{"compound": "baddeleyite-type hafnium oxide", "system": "substitutional indium impurity at the hafnium site adjacent to a substitutional nitrogen impurity at the oxygen site, defect charge +4, O site with CN = 3, C1 point symmetry", "method": "RPBE at r2SCAN's lattice", "remark": "the structure may be metastable in r2SCAN", "interatomic distance d_N–O from the defect N, averaged over 2 adjacent O atoms [angstrom]": 1.283}